First-principles data

GGA-PBEsol gives the (10-10) CoIr2Sc3 surface in P-3m1 (7.7 Å thick film) a nearest-neighbor distance averaged over all atoms of 2.574 Å, a height difference between the highest and lowest nuclei in the film of 6.473 Å and a shortest interatomic contact of 2.336 Å.
r²SCAN predicts that the (11-20) BaGaPdSr surface in R3m (6.7 Å thick film) has a nearest-neighbor distance averaged over all atoms of 2.852 Å, a height difference between the highest and lowest nuclei in the film of 4.833 Å and a shortest interatomic contact of 2.438 Å.
r²SCAN predicts that the (100) LaNNiSi surface in P4/nmm (5.7 Å thick film) has a nearest-neighbor distance averaged over all atoms of 2.027 Å, a height difference between the highest and lowest nuclei in the film of 4.017 Å and a shortest interatomic contact of 1.747 Å.
GGA-PBEsol gives the (10-10) Mn3SiTa2 surface in P63/mmc (4.2 Å thick film) a nearest-neighbor distance averaged over all atoms of 2.406 Å, a height difference between the highest and lowest nuclei in the film of 3.148 Å and a shortest interatomic contact of 2.165 Å.
GGA-PBEsol predicts that the (010) B4DyW surface in Pbam (11.6 Å thick film) has a nearest-neighbor distance averaged over all atoms of 1.970 Å, a height difference between the highest and lowest nuclei in the film of 10.04 Å and a shortest interatomic contact of 1.694 Å.
r²SCAN predicts that the (100) BaNi2Si surface in Pmmn (4.0 Å thick film) has a nearest-neighbor distance averaged over all atoms of 2.465 Å, a height difference between the highest and lowest nuclei in the film of 2.732 Å and a shortest interatomic contact of 2.217 Å.
GGA-PBEsol gives the (10-10) Al4Fe3Mn2 surface in P-3m1 (10.6 Å thick film) a nearest-neighbor distance averaged over all atoms of 2.380 Å, a height difference between the highest and lowest nuclei in the film of 9.488 Å and a shortest interatomic contact of 2.246 Å.
GGA-PBEsol gives the (10-10) surface of SrAl in P63/mmc (7.7 Å film) a nearest-neighbor distance averaged over all atoms of 2.937 Å, a height difference between the highest and lowest nuclei in the film of 6.486 Å and a shortest interatomic contact of 2.483 Å.
r²SCAN predicts that the (001) In5NiPd6 surface in Immm (19.4 Å thick film) has a nearest-neighbor distance averaged over all atoms of 2.724 Å, a height difference between the highest and lowest nuclei in the film of 17.95 Å and a shortest interatomic contact of 2.661 Å.
r²SCAN gives the (010) Au3In5Sb surface in Imm2 (20.9 Å thick film) a nearest-neighbor distance averaged over all atoms of 2.843 Å, a height difference between the highest and lowest nuclei in the film of 19.42 Å and a shortest interatomic contact of 2.793 Å.
HSE predicts that the (100) F3Li2Rb surface in I4/mmm (7.7 Å thick film) has a nearest-neighbor distance averaged over all atoms of 2.022 Å, a height difference between the highest and lowest nuclei in the film of 5.993 Å and a shortest interatomic contact of 1.798 Å.
HSE gives the (010) surface of ScIn4N5 in Cm (7.0 Å film) a nearest-neighbor distance averaged over all atoms of 2.072 Å, a height difference between the highest and lowest nuclei in the film of 5.390 Å and a shortest interatomic contact of 1.980 Å.